DFT results

r²SCAN run on FeInZrS3 (No. 63) finished: ⟨q_Bader⟩(Fe) = 0.79 e, ⟨q_Bader⟩(In) = 0.77 e, ⟨q_Bader⟩(Zr) = 1.99 e, ⟨q_Bader⟩(S) = -1.18 e
r²SCAN run on ReB2-type osmium diboride finished: free-carrier plasma frequency = 3.83 eV, root mean square (RMS) electron velocity on the Fermi surface = 4.01 ×10⁵ m/s, λ × ρ_0 = 14.8 ×10⁻¹⁶ Ω m², lowest Drude plasma frequency = 3.13 eV, maximum plasma frequency = 4.95 eV, ρ × λ (best axis) = 9.85 ×10⁻¹⁶ Ω m²
r2SCAN+U run on LiCo2P3O10 (No. 11) finished: Co NQCC (absolute value) = 90.6 MHz, highest-frequency Co NQR line = 19.1 MHz
r²SCAN run on Ba3Al2(HPO3)6 (No. 148) finished: energy separation between the two highest valence bands = 0.03 eV
r2SCAN shifted to the HSE06 gap run on K3B3O4(OH)4·2H2O (No. 36) finished: direct absorption onset at α = 1 μm⁻¹ = 7.15 eV, theoretical optical absorption onset relative to E_g = 0.64 eV, direct absorption onset at α = 10 μm⁻¹ = 8.42 eV, direct contribution to the absorption coefficient at 589 nm = 0.00 per μm, photovoltaic efficiency limit of a 0.5 μm film from direct optical transitions = 0.0 %
r2SCAN+rVV10 run on CaAu2SnS4 (I222) (remark: elastically unstable) finished: density = 5.81 g cm⁻³
r²SCAN run on HgPdTeO6 (No. 163) finished: m_h (∥ ab) = 3.2 mₑ, hole effective mass along the c axis = 2.3 mₑ
r²SCAN run on Mo3Cr2MnB4 (No. 38) finished: E_f = -0.38 eV per atom
r2SCAN+rVV10 shifted to the HSE06 gap run on BaLaCuS3 (No. 62) finished: refractive index n (λ → ∞) = 2.37, high-frequency dielectric constant = 5.63, refractive index n (λ = 589 nm) = 2.56, birefringence in the long-wavelength limit = 0.099, birefringence Δn at 589 nm = 0.157, direct absorption onset at α = 1 μm⁻¹ = 2.28 eV
r²SCAN run on Y4RhIr (No. 15) finished: spin-orbit-corrected cohesive energy E_coh = 5.33 eV per atom
r²SCAN run on CaSbS3 (No. 62) finished: volume-normalised absorption cross-section of a small spherical particle in water over 400–700 nm = 12 μm²/μm³, volume-normalised absorption cross-section of a small spherical particle in water over 700–1350 nm = 6.4 μm²/μm³
r2SCAN+U run on Sr2Fe2O5 (No. 55) finished: E_f = -2.41 eV per atom [experiment: Sr2Fe2O5 (Ima2): formation enthalpy = -509.6 kcal/mol (298 K)]